Computed values

CaCu4Au (P-6m2), (0001) surface | r2SCAN | surface energy per unit area 1.33 J/m²
orthorhombic ordered Be<sub>2</sub>Al<sub>2</sub>CSe<sub>1.5</sub>S<sub>1.5</sub> (Pmm2, #25) | HSE06 | calculated smallest valence-to-conduction band separation at the same k-point 2.82 eV
hexagonal PdBi (P6<sub>3</sub>/mmc, #194) | r2SCAN+rVV10 | net magnetic moment μ 0.00 Bohr magnetons per atom
orthorhombic ordered Sc<sub>2</sub>Se<sub>0.5</sub>S<sub>2.5</sub> (Pmmm, #47) | r2SCAN+rVV10 | formation enthalpy -2.16 eV atom⁻¹
tetragonal BaThIr<sub>2</sub>Si<sub>6</sub> (P4mm, #99) | r2SCAN | modulus of rigidity 68 GPa | Young modulus 172 GPa
Ca2P (R-3m) | r2SCAN, from the optical spectrum | intraband plasma energy ħω_p 2.07 eV
orthorhombic MgBeTe<sub>2</sub> (110) surface (Pna2<sub>1</sub>, #33) | r2SCAN | E<sub>vac</sub> − E<sub>VBM</sub> 6.01 eV
orthorhombic CaVO<sub>3</sub> (100) surface (Pnma, #62) | r2SCAN | vacuum work function 4.09 eV
trigonal SbTe (P-3m1, #164) | rev-vdW-DF2 | crystallographic density D<sub>x</sub> 6.38 g/cc | energy relative to the most stable decomposition products 1 meV atom⁻¹ | total DOS at the Fermi energy 0.02 per eV per atom
triclinic NbNOF<sub>6</sub> (1-10) surface (P-1, #2) | r2SCAN+rVV10 (remark: may be polar) | surface energy per unit area 0.54 J/m²
monoclinic HfTi<sub>2</sub>Nb<sub>4</sub>Mo (C2/m, #12) | r2SCAN | crystallographic density D<sub>x</sub> 8.59 g/cc | energy relative to the most stable decomposition products 42 meV atom⁻¹ | cohesive energy of the solid 5.88 eV atom⁻¹ | total DOS at the Fermi energy 1.15 per eV per atom
PtAl4 (C2/m) | r2SCAN | formation enthalpy -0.51 eV atom⁻¹
Pb3Cd2O8 (P63mc) | HSE06 | calculated VBM–CBM gap 1.23 eV
Ti4SiN3 (P63/mmc), (10-12) surface | r2SCAN | surface energy per unit area 1.95 J/m²
rhombohedral Sc<sub>2</sub>Cu<sub>3</sub>Zn<sub>8</sub>Al<sub>6</sub> (R-3m, #166) | PBEsol | bulk modulus B 105 GPa
trigonal BiInS<sub>2</sub> (P-3m1, #164) | optB86b-vdW | crystallographic density D<sub>x</sub> 6.05 g/cc | energy relative to the most stable decomposition products 101 meV atom⁻¹ | total DOS at the Fermi energy 0.02 per eV per atom